crystal  space group  system  theory  remark  core-level Mo 3d binding-energy shift (relative to the perfect crystal) [eV]
2H-molybdenum(IV) sulfide  P6₃/mmc  C-C pair (C_S–C_S), 2H polytype, at the measured lattice, charge -2, atom: Mo with 2 C at 2.03 Å and 4 S at 2.39 Å, 2.0 Å from the defect  HSE06 ΔSCF on r²SCAN geometries  such values missed their lab check, which had only other elements  -1.25